[SOGGA11] InGaAl₂NP₃ in Cm, no. 8 (remark: doubtful: it includes the strain energy of another functional's geometry): energy of mixing from In2Al2NP3 and Ga2Al2NP3 in the P3m1 structure = -3.338 meV/atom